| Compound | Space group | System | Functional | Remark | Cauchy stress at the first lattice instability (soft-phonon type) [GPa] | Relative elongation ΔL/L<sub>0</sub> at the first loss of stability [%] |
|---|---|---|---|---|---|---|
| Rh | Fm-3m | in tension along [221], other stresses relaxed | r²SCAN | not checked against measurements; approximate; only a few wavevectors were tested | 22.7 | 8.0 |